Simulation summary

RhPtAl2 [#123]; HSE12s; density of states within about 0.2 eV of the Fermi level 0.207 states/eV per atom; mean Fermi velocity 10.49 10⁵ m/s